First-principles data

Formula, System, Functional, Remark, Result
Al-doped monoclinic Hf0.5Zr0.5O2 (P21/c) with Al on 6.25% of cation sites and charge-compensating vacancies on 1.56% of O sites, "no applied stress, one SQS realization with cell contents Hf15Zr15Al2O63", HSE06 on r2SCAN+rVV10 geometries, not checked against measurements, relative energy with respect to the ferroelectric Pca2_1 phase -62.3 meV per formula unit
gaseous SeF, name: selenium monofluoride, PBE0-D3(BJ)//ωB97X-D3(BJ), not checked against measurements, ionization energy without geometry relaxation 9.87 eV; adiabatic ionization energy (AIE) 9.77 eV; EA_vert 2.04 eV; E(neutral) − E(anion) at the anion's equilibrium geometry 2.29 eV
rutile TiO2, "(100) film strained 25% of the way to the lattice of RhO2, space group Pnn2, the ideal rutile cell's axes, single domain at 0 K and fixed strain", PBEsol, "the same calculation in r2SCAN+rVV10 missed its lab check; functionals disagree on whether it's polar; the cell is polar, so this may be a frozen ferroelectric's response; undoped rutile TiO2 comes out much too soft", "out-of-plane ε_r between E = −1 and +1 MV/cm 309; induced out-of-plane polarisation at a field of 1 MV/cm 27.24 μC/cm2; stored energy density U (E = 1 MV/cm, out of plane) 10.42 J/cm³"
unimolecular decomposition of the isolated IrF3(NH2) cation to IrF3 + NH2⁺, -, ωB97M-V//ωB97X-D3(BJ), not checked against measurements; a ground state's spin is unsure; spin-contaminated, energy change on dissociation at 0 K 3.80 eV
"fluorinated In2O3(111) (bixbyite), 3.4 bridging F per nm², after replacing each of 1.1 O per nm² with 2 F", "removal of one surface atom as InF3(g), cell area 1.78 nm²", r2SCAN+rVV10, not checked against measurements; an upper bound, "removal energy at the easiest site found, with any ligands taken from the surface 6.13 eV"
"aqueous Y(OH)2(H2O)-OY(OH)2(H2O) + HCl reaction (Y–O cleavage, Y2O3 cluster model)", "extra explicit H2O: 3, etchant: 1 mol/L, preassociated, pathway: metal binds incoming ligand first", ωB97M-V/SMD//B3LYP-D4, "this method missed its lab check; the metal has fewer neighbors than in many solids, so may react far more easily than its film; the metal may hold too few waters; ωB97M-V's barriers on metals are below measured ones; forms with a further bridge, which can be much lower, were left out", contribution of the gas-phase electronic energy to Δ‡G at T = 25 °C 31.4 kJ mol⁻¹; implicit solvation contribution to the free energy barrier at 25 °C 21.5 kJ mol⁻¹; zero-point vibrational energy (ZPVE) contribution to the Gibbs energy of activation at 25 °C -0.8 kJ mol⁻¹; thermal enthalpy correction to ΔG‡ (excluding ZPE) at 25 °C -4.0 kJ mol⁻¹; entropy correction (-TΔS) to the Gibbs activation energy at 25 °C 7.4 kJ mol⁻¹
activated complex through which SiHCl3 and Al(CH3)3 exchange ligands in the gas phase to form SiHCl2CH3 and Al(CH3)2Cl, reaction path with 2S+1 = 1, ωB97X-D3(BJ), -, Al···Cl separation in the nascent bond 2.25 Å; forming-bond Al-Cl Mayer BO 0.67
a-Y2O3/a-SiO2 stack, O atom (bonded to 2 Si at 1.64 Å and 1 Y at 2.52 Å; 1.3 Å into the amorphous SiO2 from the interface) in a stack, PBEsol ΔSCF on HSE06 geometries, atoms' shifts narrowly missed their lab check; one small model of the interface; includes this model's interface dipole, O 1s binding energy shift relative to the average inside the amorphous Y2O3 3.43 eV; initial-state contribution to the O 1s core-level shift relative to the mean line inside the amorphous Y2O3 2.00 eV; O 1s final-state shift vs. the mean BE inside the a-Y2O3 layer 1.43 eV
amorphous Al2O3 bearing 7.2 OH groups per square nanometer, "surface Al atom (bonded to 3 O, and to C of the adsorbate; 0.8 Å below the adsorbate-free surface's top heavy atom) beside intact adsorbed CF2, adsorbate coverage of 0.90 per nm²", PBEsol ΔSCF on r2SCAN+rVV10 geometries, "its lab check passed, but had no case like this; one small patch, and a learned potential made the glass; the surface is metastable, as it has a lower form; its calibration, in a metal, may not carry over; at best metastable, as a reacted form is lower; a bond of the surface opens", "Al 2p3/2 core ionization energy (relative to the vacuum level of the surface with no adsorbate, calibrated using one experimental peak) 78.58 eV"
the first transition state in the aqueous cleavage of the Si-N bond of Si(NH2)2-NH in the ring Si(NH2)2NH(SiH2NH)2 (a cluster model of silicon nitride) by F⁻, "3 further explicit waters, etchant at 1 mol/L, associative path; at this point: Si-F forms", ωB97M-V/SMD//B3LYP-D4, -, Wiberg index of the scissile Si–N bond to the leaving group 0.67; intrinsic atomic orbital partial charge on the central silicon atom 1.71 e; IAO partial charge of the leaving nitrogen atom -1.19 e; Si-F Wiberg bond order (forming bond) 0.21
tetragonal polymorph of Hf0.5Zr0.5O2 (P42/nmc) with silicon replacing 6.25% of the host cations, "epitaxially strained to the (111) plane of the polar phase at +1% biaxial strain, in its own lowest-energy orientation, single Hf15Zr15Si2O64 SQS", r²SCAN, "not checked against measurements; the tetragonal cell is distorted, and is tetragonal only on average", pseudocubic short-axis length 5.041 Å; length of the middle pseudocubic axis 5.128 Å; longest pseudocubic lattice parameter 5.223 Å
ferroelectric orthorhombic hafnium oxide, "F incorporated on the O sublattice, O site, CN = 3 (Hf), d_avg = 2.10 Å, M = 0 μB (q = +1), 1 μB (q = 0)", HISS, one charge is never the lowest (negative U); such values missed their lab check, "reorganisation energy λ for q = +1, starting at the q = 0 equilibrium geometry 1.40 eV; mean number of phonons emitted (Huang–Rhys factor) on relaxing in charge state +1 from the charge 0 geometry 38; effective phonon energy ħΩ in charge state +1, along the +1/0 configuration coordinate 32 meV; effective phonon energy ħΩ in charge state 0, along the +1/0 configuration coordinate 30 meV; spectral width of the emission at T = 0 K (h⁺ capture, initial q = 0) 0.59 eV"
face-centered cubic rhodium, "H_i diffusion, path: the lowest for long-range travel", r²SCAN, -, E_mig 0.37 eV
gaseous Ag(allyl), name: (allyl)silver, ωB97X-D3(BJ), -, E_ZPE 1.892 eV
Al-terminated Al3Ta(110) with one Ta atom 1.3 Å below the surface replaced by Ga, off-site relaxation of Ga, BEEF-vdW on rescaled rev-vdW-DF2 geometries, the same calculation in rev-vdW-DF2 missed its lab check on pure metals, "Ga-on-Ta defect formation energy E_f (chemical potentials: gas-phase GaH3 − 3/2 H2 for Ga, elemental solid for Ta) 0.15 eV; ΔE_seg (this site minus the equivalent site at 4.0 Å depth) -0.56 eV"
polar o-phase (Pca21) ZrO2 (001) film with 6 layers of metal ions and vacuum on both sides, "polar axis: c, cell area: 27 Å², HCl uptake: 2 per face per cell, face labels: as-cut polarization", PBEsol on r2SCAN+rVV10 geometries, not checked against measurements, energy of the uncleaved crystal above the bulk monoclinic phase (space group P21/c) 52.3 meV per cation
CH3OH/Ir(111), -, r2SCAN+rVV10//rev-vdW-DF2, the same calculation in rev-vdW-DF2 missed its lab check, "energy of adsorption (negative = exothermic) -0.90 eV; ΔE_form with CH4, H2O and H2 gases as the energy reference 0.38 eV"
clean (110) surface of tungsten, "reaction Ru(dmpd)2 → C14H21Ru* + H* (by C-H scission; Ru(dmpd)2 = bis(2,4-dimethylpentadienyl)ruthenium), 1.13 nm² surface unit cell, gas-phase pressure of 10 Pa", transition-state theory on rev-vdW-DF2//r2SCAN+rVV10, this method missed its lab check on sticking probabilities; crowded by its periodic images, "log k_b (base 10, backward reaction, s⁻¹) at 250 °C 3.1; log10 of the reaction probability at 250 °C 0.0"
monoclinic gallium oxide, "Si–N complex (Si_Ga–N_O), most favourable atomic arrangement for each defect charge", DD-r2SCAN, the pair may not be bound; not checked against measurements, "Ω_rel for q = +1 with E_F at the valence-band maximum -2.4 Å^3; charge-state +1 relaxation volume, Fermi level pinned to the conduction band edge 4.8 Å^3"
amorphous In-Zn mixed oxide with a molar In-to-Zn ratio of 1:5, "Zn atom (bonded to 4 O; 2.51 Å from the defect) at an O vacancy holding two H (charge 0; as two H on metals; the missing O was bonded to 3 In; nearest metals In at 2.0 Å, In at 2.3 Å, In at 2.8 Å, Zn at 3.5 Å and Zn at 3.6 Å)", r²SCAN, not checked against measurements; a learned potential made the glass; with the core hole its sign may differ, "initial-state contribution to the Zn 1s binding energy shift from the average over Zn atoms in the defect-free film 0.39 eV; initial-state contribution to the Zn 1s binding energy shift, referenced to the same atom with no defect present 0.08 eV"
gaseous SeH(NCO)⁻, "doublet, anion of: hydrido(isocyanato)selenium", ωB97X-D3(BJ), -, E_ZPE 0.502 eV; lowest harmonic frequency 61 cm-1; highest normal-mode frequency (harmonic) 2502 cm-1
bare GaN(10-10), "adsorbed product of the step Hf(NMe2)4 → Hf(NMe2)3* + NMe2*, coverage 1.01 per nm²", r2SCAN on r2SCAN+rVV10 geometries, the product may have lower forms, adsorption-induced vacuum level shift ΔE_vac (relative to the surface without adsorbate) -1.50 eV
amorphous In-Ga-Zn-O (In:Ga:Zn = 5:1:6), "Zn atom (neighbours O at 1.90, 1.96, 2.00 and 2.22 Å; nearest metal Zn at 3.02 Å; 2.61 Å from the defect) at interstitial H (charge 0; as H on metal; nearest metals Ga at 1.8 Å, Zn at 2.6 Å, Zn at 2.7 Å, Ga at 2.7 Å and In at 3.1 Å)", HSE06 on r2SCAN geometries, a learned potential made the glass; the isotropic part lacks core polarization; this form is never the stable one in HSE06, ⁶⁷Zn Fermi contact coupling constant -11.4 MHz; principal ⁶⁷Zn HFCC (smallest in magnitude) -11.1 MHz; intermediate-magnitude ⁶⁷Zn A-tensor principal component -11.4 MHz; largest-magnitude ⁶⁷Zn A-tensor principal component -11.7 MHz
"Xe–Ba pair (neutral atoms, isolated)", "lowest-energy state found, classical scattering from the repulsive branch, as a function of c.m. collision energy", scalar-relativistic CCSD(T), not checked against measurements, cross section for momentum transfer at an energy of 100 eV 7.22 Å²; cross section for momentum transfer at an energy of 300 eV 4.25 Å²